Calculations on monoclinic ZnAl₂Se₂S₂ (C2) with r2SCAN (remark: signs depend on the cell's orientation) yield a piezoelectric coefficient d14 of -0.2 pC/N, a piezoelectric coefficient d16 of 3.2 pC/N, a piezoelectric coefficient d21 of 1.7 pC/N, a piezoelectric coefficient d22 of -0.2 pC/N, a piezoelectric coefficient d23 of -1.4 pC/N and a piezoelectric coefficient d25 of 0.4 pC/N.